Calculated properties

## gaseous BeH2
PBE0-D3(BJ) results
dipole moment: 0.00 D
HOMO energy: -8.81 eV
theoretical HOMO-LUMO gap: 7.95 eV
zero-point energy: 33.9 kJ/mol
standard entropy at 298 K: 175 J/(mol K)
harmonic wavenumber of the strongest infrared band: 711 cm-1